DFT results

Crystal  Space group  Theory  Formation energy [eV/atom]
CaRuGe2  P21/m  r²SCAN  -0.53